[rev-vdW-DF2] Y_B in free-standing monolayer h-BN (remark: depends on the cell's size; a lower bound, as the guest's own compounds aren't counted; not checked against measurements): formation energy when neutral (B-rich, with Y from hcp Y) = 2.69 eV, formation energy when neutral (N-rich, with Y from hcp Y) = 0.14 eV